{"formula": "α-Al2O3", "sg": "R-3c", "case": "interstitial Pd, in the lowest form on its migration path", "xc": "PBEsol", "remark": "not checked against measurements", "charge-state +2 relaxation volume, Fermi level pinned to the valence band edge [Å^3]": 17.6, "relaxation volume of the defect with charge +2, electron chemical potential at the CBM [Å^3]": 34.0}